DFT results

sapphire (Al2O3), Ni interstitial defect, charge +3, spin 1/2, about Ci symmetry, nucleus: Al with 6 O at 1.80 to 1.98 Å and 1 Ni at 2.28 Å, 2.28 Å from the atom with the most spin, mean of 2 alike
functional: HSE06 hybrid DFT
remark: the isotropic part lacks core polarization
isotropic ²⁷Al hyperfine coupling a: -4.09 MHz
axial ²⁷Al hyperfine coupling b (A∥ = a + 2b): 1.14 MHz

2H-AlN, substitutional C impurity at the N site paired with a substitutional Be impurity at the Al site, charge -1, spin 1/2, about C3v symmetry, nucleus: Al with 3 N at 1.89 to 1.93 Å and 1 C at 1.90 Å, 1.9 Å from the atom with the most spin, mean of 3 alike
functional: DD-PBE0 on HSE06 geometries
remark: the isotropic part lacks core polarization
isotropic ²⁷Al hyperfine coupling a: -25.0 MHz
axial ²⁷Al hyperfine coupling b (A∥ = a + 2b): 2.34 MHz